Simulation summary

crystal  system  method  remark  Morse estimate of the anharmonic vibrational wave number [cm⁻¹]
OH-terminated α-cristobalite SiO2(101) with 4.9 single Si-OH groups per nm²  band of the O-H stretch of hydrogen-bonded OH bonded to Si (one mode per cell) at the reacting site after the step O-HfI3* + H2S → O-HfI2(SH)* + HI (earlier: HfI4 binds at O-H and loses I as HI), cell area 1.6 nm²  r2SCAN+rVV10  such values missed their lab check in r2SCAN+rVV10; the product may have lower forms; rough for a hydrogen-bonded group  3169